Relaxed structures from a DFT study of Ag at the Σ9 (114)[1-10] symmetric tilt grain boundary in fcc Rh

They can include metastable forms and reference structures, such as a clean host or a free molecule. Learned potentials proposed many of the starting structures, and made any amorphous part.

A slab (AgRh216, net moment 2.7 μB), relaxed in r2SCAN with the first 32 atoms held:
217
Lattice="10.7498 0 0 5.3749 11.4019 0 0 0 37.09" pbc="T T F"
Rh 3.36 7.096 17.914
Rh 6.048 7.096 17.914
Rh 8.735 7.096 17.914
Rh 11.423 7.096 17.914
Rh 2.017 0.627 18.522
Rh 4.704 0.627 18.522
Rh 7.391 0.627 18.522
Rh 10.079 0.627 18.522
Rh 4.704 5.004 19.015
Rh 7.391 5.004 19.015
Rh 10.079 5.004 19.015
Rh 12.767 5.004 19.015
Rh 4.704 8.548 19.587
Rh 7.391 8.548 19.587
Rh 10.079 8.548 19.587
Rh 12.767 8.548 19.587
Rh 3.36 2.859 19.709
Rh 6.048 2.859 19.709
Rh 8.735 2.859 19.709
Rh 11.423 2.859 19.709
Rh 6.048 10.693 20.263
Rh 8.735 10.693 20.263
Rh 11.423 10.693 20.263
Rh 14.11 10.693 20.263
Rh 3.36 6.315 20.772
Rh 6.048 6.315 20.772
Rh 8.735 6.315 20.772
Rh 11.423 6.315 20.772
Rh 2.017 1.376 21.355
Rh 4.704 1.376 21.355
Rh 7.391 1.376 21.355
Rh 10.079 1.376 21.355
Ag 11.423 10.169 6.435
Rh 3.365 5.942 6.497
Rh 6.049 5.944 6.499
Rh 8.732 5.943 6.497
Rh 11.424 5.943 6.492
Rh 3.363 3.231 7.381
Rh 6.048 3.227 7.375
Rh 8.734 3.231 7.381
Rh 11.423 3.248 7.38
Rh 4.703 7.886 7.69
Rh 7.393 7.886 7.69
Rh 10.078 7.887 7.665
Rh 12.767 7.886 7.666
Rh 4.687 0.885 7.92
Rh 7.411 0.885 7.92
Rh 2.017 0.884 7.95
Rh 10.081 0.884 7.95
Rh 4.706 5.321 8.58
Rh 7.392 5.321 8.58
Rh 10.079 5.326 8.578
Rh 12.768 5.326 8.578
Rh 6.049 9.917 8.888
Rh 8.733 9.926 8.877
Rh 14.114 9.926 8.876
Rh 11.424 9.876 9.029
Rh 2.017 2.854 9.571
Rh 4.707 2.857 9.572
Rh 7.39 2.857 9.572
Rh 10.081 2.854 9.571
Rh 6.049 7.319 9.89
Rh 8.738 7.322 9.888
Rh 11.424 7.31 9.897
Rh 14.11 7.322 9.888
Rh 2.017 0.313 10.413
Rh 4.697 0.317 10.409
Rh 7.4 0.317 10.408
Rh 10.08 0.313 10.413
Rh 3.36 4.778 10.808
Rh 6.048 4.781 10.81
Rh 8.737 4.778 10.808
Rh 11.423 4.775 10.808
Rh 4.704 9.211 11.213
Rh 7.394 9.211 11.213
Rh 10.075 9.207 11.236
Rh 12.772 9.207 11.236
Rh 6.048 2.223 11.75
Rh 3.361 2.225 11.752
Rh 8.736 2.225 11.752
Rh 11.423 2.221 11.752
Rh 4.706 6.691 12.118
Rh 7.391 6.691 12.118
Rh 10.077 6.688 12.117
Rh 12.77 6.688 12.117
Rh 6.048 11.08 12.631
Rh 8.735 11.081 12.632
Rh 11.423 11.082 12.633
Rh 14.111 11.081 12.632
Rh 4.705 4.149 13.039
Rh 7.393 4.149 13.039
Rh 2.017 4.151 13.04
Rh 10.081 4.15 13.039
Rh 6.048 8.593 13.503
Rh 8.731 8.591 13.511
Rh 11.423 8.591 13.507
Rh 14.116 8.591 13.51
Rh 2.017 1.559 13.974
Rh 4.704 1.559 13.974
Rh 7.392 1.559 13.974
Rh 10.079 1.559 13.974
Rh 6.048 6.082 14.348
Rh 3.359 6.081 14.35
Rh 8.736 6.081 14.35
Rh 11.422 6.08 14.352
Rh 7.392 10.46 14.941
Rh 10.08 10.461 14.943
Rh 12.767 10.461 14.943
Rh 15.455 10.46 14.941
Rh 3.36 3.476 15.216
Rh 6.048 3.477 15.217
Rh 8.736 3.477 15.216
Rh 11.423 3.476 15.217
Rh 4.705 7.989 15.787
Rh 7.39 7.989 15.787
Rh 10.079 7.989 15.783
Rh 12.766 7.989 15.783
Rh 0.673 0.943 16.233
Rh 3.36 0.943 16.233
Rh 6.048 0.944 16.233
Rh 8.736 0.943 16.233
Rh 4.703 5.368 16.478
Rh 7.392 5.368 16.478
Rh 10.078 5.369 16.478
Rh 12.767 5.369 16.478
Rh 2.017 2.935 17.414
Rh 4.705 2.935 17.414
Rh 7.392 2.935 17.414
Rh 10.08 2.935 17.414
Rh 6.047 9.837 17.387
Rh 8.735 9.838 17.382
Rh 11.422 9.838 17.381
Rh 14.109 9.838 17.381
Rh 2.016 4.139 21.918
Rh 4.703 4.139 21.917
Rh 7.391 4.139 21.918
Rh 10.078 4.139 21.917
Rh 6.048 8.629 21.876
Rh 8.735 8.628 21.876
Rh 11.423 8.629 21.876
Rh 14.11 8.629 21.875
Rh 6.047 11.062 22.809
Rh 8.735 11.062 22.809
Rh 11.422 11.061 22.809
Rh 14.109 11.062 22.809
Rh 4.704 6.648 23.067
Rh 7.391 6.648 23.067
Rh 10.079 6.648 23.067
Rh 12.766 6.648 23.067
Rh 3.36 2.279 23.474
Rh 6.047 2.279 23.474
Rh 8.735 2.279 23.473
Rh 11.422 2.279 23.474
Rh 4.704 9.17 24.077
Rh 7.391 9.17 24.077
Rh 10.079 9.17 24.077
Rh 12.766 9.17 24.077
Rh 3.361 4.753 24.35
Rh 6.048 4.753 24.35
Rh 8.735 4.753 24.35
Rh 11.423 4.753 24.35
Rh 2.016 0.363 24.935
Rh 4.704 0.363 24.935
Rh 7.391 0.363 24.935
Rh 10.079 0.363 24.935
Rh 6.048 7.27 25.341
Rh 8.735 7.27 25.341
Rh 11.422 7.27 25.341
Rh 14.11 7.27 25.341
Rh 2.016 2.875 25.753
Rh 4.704 2.875 25.753
Rh 7.391 2.875 25.753
Rh 10.079 2.875 25.753
Rh 6.047 9.843 26.273
Rh 8.735 9.843 26.273
Rh 11.422 9.843 26.273
Rh 14.11 9.843 26.273
Rh 4.704 5.375 26.63
Rh 7.391 5.375 26.63
Rh 10.078 5.375 26.63
Rh 12.766 5.375 26.63
Rh 0.673 0.959 27.148
Rh 3.36 0.959 27.148
Rh 6.048 0.959 27.148
Rh 8.735 0.959 27.148
Rh 4.703 7.888 27.569
Rh 7.39 7.888 27.569
Rh 10.078 7.888 27.569
Rh 12.765 7.888 27.569
Rh 3.36 3.464 27.984
Rh 6.047 3.464 27.984
Rh 8.735 3.464 27.984
Rh 11.422 3.464 27.984
Rh 7.392 10.46 28.474
Rh 10.079 10.46 28.474
Rh 12.767 10.46 28.474
Rh 15.454 10.46 28.474
Rh 3.36 6.038 28.925
Rh 6.048 6.038 28.925
Rh 8.735 6.038 28.925
Rh 11.423 6.038 28.925
Rh 2.017 1.624 29.427
Rh 4.705 1.624 29.427
Rh 7.392 1.624 29.427
Rh 10.079 1.624 29.427
Rh 6.048 8.569 29.725
Rh 8.736 8.569 29.725
Rh 11.423 8.568 29.725
Rh 14.11 8.569 29.725
Rh 2.017 4.142 30.102
Rh 4.704 4.142 30.102
Rh 7.391 4.142 30.102
Rh 10.079 4.142 30.102
Rh 6.048 11.108 30.59
Rh 8.735 11.108 30.59
Rh 11.423 11.108 30.59
Rh 14.11 11.108 30.59

A slab (AgRh216, net moment 4.2 μB), relaxed in r2SCAN with the first 32 atoms held:
217
Lattice="10.7498 0 0 5.3749 11.4019 0 0 0 37.09" pbc="T T F"
Rh 3.36 7.096 17.914
Rh 6.048 7.096 17.914
Rh 8.735 7.096 17.914
Rh 11.423 7.096 17.914
Rh 2.017 0.627 18.522
Rh 4.704 0.627 18.522
Rh 7.391 0.627 18.522
Rh 10.079 0.627 18.522
Rh 4.704 5.004 19.015
Rh 7.391 5.004 19.015
Rh 10.079 5.004 19.015
Rh 12.767 5.004 19.015
Rh 4.704 8.548 19.587
Rh 7.391 8.548 19.587
Rh 10.079 8.548 19.587
Rh 12.767 8.548 19.587
Rh 3.36 2.859 19.709
Rh 6.048 2.859 19.709
Rh 8.735 2.859 19.709
Rh 11.423 2.859 19.709
Rh 6.048 10.693 20.263
Rh 8.735 10.693 20.263
Rh 11.423 10.693 20.263
Rh 14.11 10.693 20.263
Rh 3.36 6.315 20.772
Rh 6.048 6.315 20.772
Rh 8.735 6.315 20.772
Rh 11.423 6.315 20.772
Rh 2.017 1.376 21.355
Rh 4.704 1.376 21.355
Rh 7.391 1.376 21.355
Rh 10.079 1.376 21.355
Rh 3.361 5.946 6.498
Rh 6.048 5.946 6.498
Rh 8.736 5.946 6.498
Rh 11.423 5.946 6.498
Rh 3.36 3.239 7.383
Rh 6.048 3.239 7.383
Rh 8.735 3.239 7.383
Rh 11.423 3.239 7.383
Rh 4.704 7.884 7.696
Rh 7.391 7.884 7.696
Rh 10.079 7.884 7.696
Rh 12.766 7.884 7.696
Rh 2.017 0.885 7.955
Rh 4.704 0.885 7.955
Rh 7.392 0.885 7.955
Rh 10.079 0.885 7.955
Rh 4.705 5.326 8.582
Rh 7.392 5.326 8.582
Rh 10.08 5.326 8.582
Rh 12.767 5.326 8.582
Rh 6.048 9.922 8.886
Rh 8.736 9.922 8.886
Rh 11.423 9.922 8.886
Rh 14.111 9.922 8.886
Rh 2.017 2.854 9.573
Rh 4.705 2.854 9.573
Rh 7.392 2.854 9.573
Rh 10.079 2.854 9.573
Rh 6.049 7.318 9.898
Rh 8.736 7.318 9.898
Rh 11.424 7.318 9.898
Rh 14.111 7.318 9.898
Rh 2.017 0.31 10.415
Rh 4.705 0.31 10.415
Rh 7.392 0.31 10.415
Rh 10.079 0.31 10.415
Rh 3.361 4.776 10.811
Rh 6.048 4.776 10.811
Rh 8.736 4.776 10.811
Rh 11.423 4.776 10.811
Rh 4.705 9.211 11.216
Rh 7.393 9.211 11.216
Rh 10.08 9.211 11.216
Rh 12.767 9.211 11.216
Rh 3.361 2.222 11.753
Rh 6.048 2.222 11.752
Rh 8.736 2.222 11.753
Rh 11.423 2.223 11.753
Rh 4.705 6.691 12.119
Rh 7.392 6.691 12.119
Rh 10.079 6.691 12.119
Rh 12.767 6.691 12.119
Rh 6.048 11.08 12.632
Rh 8.736 11.08 12.633
Rh 11.423 11.08 12.632
Rh 14.111 11.08 12.633
Rh 2.017 4.149 13.04
Rh 4.705 4.149 13.04
Rh 7.392 4.149 13.04
Rh 10.08 4.149 13.04
Rh 6.048 8.592 13.503
Rh 8.736 8.592 13.503
Rh 11.423 8.592 13.503
Rh 14.111 8.592 13.503
Rh 2.017 1.558 13.975
Rh 4.704 1.558 13.975
Rh 7.392 1.558 13.975
Rh 10.079 1.558 13.975
Rh 3.36 6.081 14.351
Rh 6.047 6.081 14.351
Rh 8.735 6.081 14.351
Rh 11.422 6.081 14.351
Rh 7.393 10.46 14.944
Rh 10.08 10.46 14.943
Rh 12.768 10.46 14.944
Rh 15.455 10.46 14.944
Rh 3.361 3.476 15.217
Rh 6.048 3.476 15.217
Rh 8.736 3.476 15.217
Rh 11.423 3.476 15.217
Rh 4.704 7.988 15.782
Rh 7.392 7.988 15.782
Rh 10.079 7.988 15.782
Rh 12.766 7.988 15.782
Rh 0.673 0.943 16.234
Rh 3.361 0.943 16.234
Rh 6.048 0.943 16.233
Rh 8.735 0.943 16.234
Rh 4.704 5.369 16.478
Rh 7.391 5.368 16.478
Rh 10.079 5.368 16.479
Rh 12.766 5.368 16.478
Rh 2.017 2.934 17.415
Rh 4.705 2.934 17.415
Rh 7.392 2.934 17.415
Rh 10.08 2.934 17.415
Rh 6.047 9.837 17.38
Rh 8.735 9.836 17.382
Rh 11.422 9.837 17.378
Rh 14.11 9.837 17.382
Rh 2.016 4.138 21.918
Rh 4.703 4.138 21.918
Rh 7.391 4.138 21.919
Rh 10.078 4.138 21.918
Rh 6.048 8.628 21.876
Rh 8.736 8.628 21.876
Rh 11.422 8.627 21.875
Rh 14.109 8.628 21.876
Rh 6.047 11.062 22.809
Rh 8.736 11.061 22.807
Rh 11.422 11.059 22.803
Rh 14.109 11.061 22.807
Rh 4.704 6.647 23.067
Rh 7.391 6.647 23.067
Rh 10.079 6.647 23.067
Rh 12.766 6.647 23.067
Rh 3.36 2.278 23.475
Rh 6.048 2.278 23.478
Rh 8.735 2.278 23.475
Rh 11.422 2.278 23.475
Rh 4.704 9.169 24.076
Rh 7.392 9.169 24.076
Rh 10.079 9.17 24.079
Rh 12.766 9.17 24.078
Rh 3.36 4.753 24.351
Rh 6.048 4.753 24.352
Rh 8.736 4.753 24.351
Rh 11.423 4.753 24.352
Rh 2.02 0.363 24.932
Rh 4.708 0.362 24.931
Rh 7.388 0.362 24.931
Rh 10.075 0.363 24.932
Rh 6.048 7.27 25.339
Rh 8.735 7.27 25.341
Rh 11.423 7.268 25.341
Rh 14.11 7.27 25.341
Rh 2.014 2.875 25.758
Rh 4.704 2.874 25.75
Rh 7.391 2.874 25.751
Rh 10.081 2.875 25.757
Rh 6.047 9.845 26.269
Rh 8.738 9.844 26.271
Rh 11.422 9.841 26.27
Rh 14.107 9.844 26.271
Rh 4.704 5.375 26.631
Rh 7.391 5.375 26.631
Rh 10.078 5.374 26.634
Rh 12.766 5.374 26.634
Rh 0.673 0.958 27.142
Rh 6.048 0.956 27.149
Rh 3.358 0.959 27.153
Rh 8.738 0.959 27.153
Rh 4.705 7.89 27.567
Rh 7.388 7.89 27.567
Rh 10.077 7.889 27.569
Rh 12.766 7.889 27.568
Rh 3.365 3.463 27.987
Rh 6.047 3.461 27.984
Rh 8.73 3.463 27.988
Rh 11.422 3.464 27.995
Rh 7.393 10.457 28.473
Rh 10.08 10.458 28.478
Rh 12.766 10.458 28.477
Rh 15.453 10.457 28.473
Rh 3.363 6.039 28.926
Rh 6.048 6.034 28.923
Rh 8.733 6.039 28.926
Rh 11.423 6.043 28.929
Rh 2.047 1.609 29.402
Rh 4.715 1.618 29.43
Rh 7.382 1.618 29.429
Rh 10.05 1.608 29.402
Rh 6.048 8.569 29.721
Rh 8.736 8.567 29.725
Rh 11.423 8.567 29.727
Rh 14.111 8.567 29.725
Rh 4.707 4.142 30.108
Rh 7.389 4.142 30.108
Rh 2.023 4.169 30.111
Rh 10.073 4.169 30.112
Rh 6.048 11.08 30.607
Rh 8.733 11.102 30.598
Rh 11.423 11.097 30.595
Rh 14.112 11.102 30.598
Ag 11.424 2.28 31.685
